DFT results

CrTi2SiC4 (space group P3m1) was studied in r2SCAN, where its density equals 3.901 g cm⁻³, its average nearest-neighbor distance equals 1.945 angstrom, its lattice parameter along the a axis equals 3.246 angstrom, its length of lattice vector c equals 10.44 angstrom and its average Cr-site bond length (4 nearest neighbors) equals 1.962 angstrom.
Within r2SCAN, Pd7Ge2Si2 (space group P3m1) is found to have a density of 8.938 g cm⁻³, an average nearest-neighbor distance of 2.460 angstrom, a lattice parameter along the a axis of 3.972 angstrom, a length of lattice vector c of 12.87 angstrom and a d$_{avg}$ (Pd site to first-shell neighbours) of 2.834 angstrom.
Within PBEsol, InCoTiSc (space group P4mm) is found to have a density of 6.543 g cm⁻³, an average nearest-neighbor distance of 2.672 angstrom, a lattice parameter along the a axis of 3.071 angstrom, a length of lattice vector c of 7.172 angstrom and an average Sc-site bond length (13 nearest neighbors) of 2.989 angstrom.
Li$_{2}$SiTe$_{3}$ (space group Imm2) was studied in r2SCAN, where its density equals 3.978 g cm⁻³, its average nearest-neighbor distance equals 2.574 angstrom, its lattice parameter along the a axis equals 4.195 angstrom, its b-axis length equals 13.07 angstrom, its length of lattice vector c equals 6.466 angstrom and its average Li-site bond length (4 nearest neighbors) equals 2.749 angstrom.
Hg$_{2}$Zn$_{3}$STe$_{4}$ (space group R3m) was studied in PBEsol, where its density equals 6.603 g cm⁻³, its average nearest-neighbor distance equals 2.608 angstrom, its lattice parameter along the a axis equals 4.316 angstrom, its length of lattice vector c equals 53.30 angstrom and its average Zn-site bond length (4 nearest neighbors) equals 2.610 angstrom.
Within r2SCAN, La2Ni3MnGa4 (space group P-4m2) is found to have a density of 7.271 g cm⁻³, an average nearest-neighbor distance of 2.614 angstrom, a lattice parameter along the a axis of 4.193 angstrom, a length of lattice vector c of 10.23 angstrom and a d$_{avg}$ (Ga site to first-shell neighbours) of 2.482 angstrom.
NbMoSnC (space group P-3m1) was studied in r2SCAN, where its density equals 8.672 g cm⁻³, its average nearest-neighbor distance equals 2.352 angstrom, its lattice parameter along the a axis equals 3.219 angstrom, its length of lattice vector c equals 13.64 angstrom and its average Sn-site bond length (12 nearest neighbors) equals 3.085 angstrom.
PtCo (space group Amm2) was studied in r2SCAN, where its density equals 15.79 g cm⁻³, its average nearest-neighbor distance equals 2.612 angstrom, its lattice parameter along the a axis equals 4.292 angstrom, its b-axis length equals 8.016 angstrom, its length of lattice vector c equals 4.660 angstrom and its average Co-site bond length (12 nearest neighbors) equals 2.655 angstrom. In experiments on PtCo (P4/mmm), the density is 15.5 g/cm³ (permanent magnet grade).
Within PBEsol, DyHO2 (space group P21/m) is found to have a density of 7.499 g cm⁻³, an average nearest-neighbor distance of 1.617 angstrom, a lattice parameter along the a axis of 4.264 angstrom, a b-axis length of 3.614 angstrom, a length of lattice vector c of 5.929 angstrom and a conventional unit-cell parameter β of 108.6 degrees. Measurements on it find a density of 7170 kg/m³, or 7.17 g/cm³ (monoclinic).
Within r2SCAN, Ga$_{2}$Al$_{2}$N$_{2}$PAs (space group Pm) is found to have a density of 4.360 g cm⁻³ and an average nearest-neighbor distance of 2.070 angstrom.
Within PBEsol, Fe$_{7}$Co (space group Fm$\bar{3}$m) (remark: doubtful) is found to have a density of 9.306 g cm⁻³, an average nearest-neighbor distance of 2.421 angstrom, a lattice parameter along the a axis of 6.847 angstrom and an average Fe-site bond length (12 nearest neighbors) of 2.421 angstrom.
AlAuGeSe$_{4}$ (space group I$\bar{4}$) was studied in PBEsol, where its density equals 6.040 g cm⁻³, its average nearest-neighbor distance equals 2.425 angstrom, its lattice parameter along the a axis equals 5.641 angstrom, its length of lattice vector c equals 10.59 angstrom and its average Au-site bond length (4 nearest neighbors) equals 2.573 angstrom.
Bi6O8Te (space group R-3) was studied in r2SCAN, where its density equals 7.799 g cm⁻³, its average nearest-neighbor distance equals 2.208 angstrom, its lattice parameter along the a axis equals 6.950 angstrom, its length of lattice vector c equals 23.05 angstrom and its average Te-site bond length (12 nearest neighbors) equals 3.507 angstrom.
Au$_{4}$MgCa (space group F$\bar{4}$3m) was studied in PBEsol, where its density equals 11.99 g cm⁻³, its average nearest-neighbor distance equals 2.907 angstrom, its lattice parameter along the a axis equals 7.786 angstrom and its average Au-site bond length (6 nearest neighbors) equals 2.753 angstrom.
V$_{2}$LiNaS$_{4}$ (space group P$\bar{3}$m1) was studied in HSE06, where its density equals 3.589 g cm⁻³, its average nearest-neighbor distance equals 2.432 angstrom, its lattice parameter along the a axis equals 3.235 angstrom, its length of lattice vector c equals 13.28 angstrom and its average V-site bond length (6 nearest neighbors) equals 2.359 angstrom.
Within HSE06, B$_{2}$CSe (space group I$\bar{4}$2d) is found to have a density of 4.812 g cm⁻³, an average nearest-neighbor distance of 1.767 angstrom, a lattice parameter along the a axis of 4.299 angstrom, a length of lattice vector c of 8.408 angstrom and an average Se-site bond length (4 nearest neighbors) of 2.081 angstrom.
GaPd$_{2}$Co$_{2}$Sb (space group P$\bar{6}$m2) was studied in PBEsol, where its density equals 10.48 g cm⁻³, its average nearest-neighbor distance equals 2.499 angstrom, its lattice parameter along the a axis equals 4.206 angstrom, its length of lattice vector c equals 5.397 angstrom and its average Pd-site bond length (14 nearest neighbors) equals 2.767 angstrom.
Within r2SCAN, Bi$_{2}$Ag$_{2}$Pb$_{2}$Se$_{3}$S$_{3}$ (space group Pm) is found to have a density of 7.249 g cm⁻³, an average nearest-neighbor distance of 2.728 angstrom, a lattice parameter along the a axis of 8.674 angstrom, a b-axis length of 4.086 angstrom, a length of lattice vector c of 9.092 angstrom and a conventional unit-cell parameter β of 101.0 degrees.
Within HSE06, spinel Ga$_{2}$ZnO$_{4}$ (space group Fd$\bar{3}$m) (-0.8% strain applied along the [001] axis) is found to have a density of 6.140 g cm⁻³, an average nearest-neighbor distance of 1.981 angstrom, a d$_{min}$(Zn–first shell) of 1.980 angstrom, a maximum distance from Zn to its first-shell neighbors of 1.980 angstrom and a mean ε$_{trans}$ of 0.315 %. As measured, unstrained Ga2ZnO4 (Fd-3m) has a density of 6.1544 g/cm³.
Y2CoWO6 (space group R-3) was studied in PBEsol, where its density equals 7.535 g cm⁻³, its average nearest-neighbor distance equals 2.038 angstrom, its lattice parameter along the a axis equals 5.625 angstrom, its length of lattice vector c equals 12.46 angstrom and its average W-site bond length (6 nearest neighbors) equals 1.986 angstrom.
Within r2SCAN+rVV10, Cd2SeTe (space group Amm2) (remark: doubtful: two programs disagree under rev-vdW-DF2) is found to have a density of 6.476 g cm⁻³ and a length of lattice vector c of 13.61 angstrom.
Within PBEsol, KSrGeO3F (space group P-6m2) is found to have a density of 3.333 g cm⁻³, an average nearest-neighbor distance of 2.027 angstrom, a lattice parameter along the a axis of 5.780 angstrom, a length of lattice vector c of 4.586 angstrom and an average Ge-site bond length (3 nearest neighbors) of 1.696 angstrom.
TiPbS$_{3}$ (space group Pm$\bar{3}$m) was studied in r2SCAN, where its density equals 5.407 g cm⁻³, its average nearest-neighbor distance equals 2.577 angstrom, its lattice parameter along the a axis equals 4.760 angstrom and its average S-site bond length (2 nearest neighbors) equals 2.380 angstrom. As measured, TiPbS3 (tetragonal) has a density of 5.74 g/cm³ (calculated from X-ray cell).
BeCdMg$_{4}$S$_{6}$ (space group P2/m) was studied in HSE06, where its density equals 3.247 g cm⁻³, its average nearest-neighbor distance equals 2.453 angstrom, its lattice parameter along the a axis equals 6.374 angstrom, its b-axis length equals 3.686 angstrom, its length of lattice vector c equals 8.949 angstrom and its conventional unit-cell parameter β equals 91.34 degrees.
Within PBEsol, SrCsH$_{3}$ (space group Pm$\bar{3}$m) (+2% strain applied along the [001] axis) is found to have a density of 3.303 g cm⁻³, an average nearest-neighbor distance of 2.604 angstrom, a d$_{min}$(Cs–first shell) of 3.387 angstrom, a maximum distance from Cs to its first-shell neighbors of 3.426 angstrom and a mean ε$_{trans}$ of -0.258 %.
Sn$_{3}$Se$_{3}$S$_{2}$Te (space group Cm) was studied in r2SCAN+D3(BJ), where its density equals 5.502 g cm⁻³, its average nearest-neighbor distance equals 2.656 angstrom, its lattice parameter along the a axis equals 6.617 angstrom, its b-axis length equals 11.46 angstrom, its length of lattice vector c equals 6.247 angstrom and its conventional unit-cell parameter β equals 90.85 degrees.
Within r2SCAN, Mg2HfAu2Ga2 (space group R-3m) is found to have a density of 9.749 g cm⁻³, an average nearest-neighbor distance of 2.681 angstrom, a lattice parameter along the a axis of 4.365 angstrom, a length of lattice vector c of 23.55 angstrom and an average Hf-site bond length (14 nearest neighbors) of 3.026 angstrom.
TiMoSe$_{3}$Te (space group Cm) was studied in r2SCAN+rVV10, where its density equals 6.242 g cm⁻³, its average nearest-neighbor distance equals 2.564 angstrom, its lattice parameter along the a axis equals 14.20 angstrom, its b-axis length equals 3.475 angstrom, its length of lattice vector c equals 6.030 angstrom and its conventional unit-cell parameter β equals 114.6 degrees.
Within r2SCAN, Y5ScIr3Pd3 (space group Imm2) is found to have a density of 9.591 g cm⁻³, an average nearest-neighbor distance of 2.905 angstrom, a lattice parameter along the a axis of 4.841 angstrom, a b-axis length of 14.56 angstrom, a length of lattice vector c of 6.806 angstrom and an average Ir-site bond length (14 nearest neighbors) of 3.158 angstrom.
Within PBEsol, YCaSe$_{2}$ (space group P6$_{3}$/mmc) is found to have a density of 4.930 g cm⁻³, an average nearest-neighbor distance of 2.874 angstrom, a lattice parameter along the a axis of 4.016 angstrom, a length of lattice vector c of 13.84 angstrom and a smallest separation between any yttrium atom and another atom of 2.854 angstrom.
Within PBEsol, LiCs$_{2}$SbCl$_{6}$ (space group Fm$\bar{3}$m) is found to have a density of 3.591 g cm⁻³, an average nearest-neighbor distance of 2.793 angstrom, a lattice parameter along the a axis of 10.39 angstrom and an average Sb-site bond length (6 nearest neighbors) of 2.634 angstrom.
Within PBEsol, NiV$_{3}$N (space group Pm$\bar{3}$m) is found to have a density of 6.670 g cm⁻³, an average nearest-neighbor distance of 2.073 angstrom, a lattice parameter along the a axis of 3.829 angstrom and an average Ni-site bond length (12 nearest neighbors) of 2.708 angstrom.